Computed values

post-perovskite MgGeO3 (space group Cmcm), +1% biaxial strain in the (001) plane, other dimensions held / LAK / hole mass (harmonic mean over directions): 1.601 m_e / energy relative to the unstrained cell: 2.275 meV/atom / mean in-plane stress, positive in tension: 4.447 GPa
ordered Mg<sub>0.5</sub>Zn<sub>0.25</sub>Hg<sub>0.25</sub>S<sub>0.25</sub>Se<sub>0.75</sub> (space group Pm, no. 6) / optB88-vdW / hole mass (harmonic mean over directions): 0.298 m_e
H<sub>3</sub>Se<sub>2</sub> (space group P1, no. 1), external pressure of 3 GPa / r²SCAN+D3(BJ) / hole mass (harmonic mean over directions): 0.843 m_e
LuGa<sub>3</sub>C<sub>3</sub> (space group Cc, no. 9) / DFT (PBEsol) / hole mass (harmonic mean over directions): 1.122 m_e
Zr<sub>2</sub>SnS<sub>6</sub> (space group P-3m1, no. 164) / AK13 / hole mass (harmonic mean over directions): 1.536 m_e
C12H8AuN5O3 (space group C2) / rVV10 (remark: doubtful) / hole mass (harmonic mean over directions): 2.459 m_e
Mg<sub>2</sub>HfGeO<sub>6</sub> (space group R3, no. 146), +3.6% strain along [0001], no Poisson relaxation / WC / hole mass (harmonic mean over directions): 1.528 m_e
β-Be<sub>3</sub>N<sub>2</sub>, +3% equibiaxial strain in (0001) / r2SCAN meta-GGA / hole mass (harmonic mean over directions): 0.783 m_e / energy relative to the unstrained cell: 20.42 meV/atom / mean in-plane stress, positive in tension: 15.37 GPa
CdPb<sub>3</sub>SSe<sub>3</sub> (space group Immm, no. 71), Imm2-ordered, unlike-pair fraction 42% / r2SCAN meta-GGA / hole mass (harmonic mean over directions): 0.120 m_e / median energy of the optical transitions: 3.156 eV / energy relative to the Amm2 order: 1.688 meV/atom
CsFeF<sub>6</sub> (space group R-3, no. 148) / vdW-DF-cx (remark: doubtful) / hole mass (harmonic mean over directions): 5.545 m_e
C<sub>4</sub>H<sub>12</sub>Ge (space group Pnma, no. 62) / r²SCAN+D3(BJ) / hole mass (harmonic mean over directions): 2.281 m_e
RbMg<sub>4</sub>Sb<sub>3</sub> (space group P4/mmm, no. 123), +0.5% axial strain in the [001] direction / r2SCAN meta-GGA / hole mass (harmonic mean over directions): 0.566 m_e / energy relative to the unstrained cell: 0.080 meV/atom / uniaxial stress, positive in tension: 0.161 GPa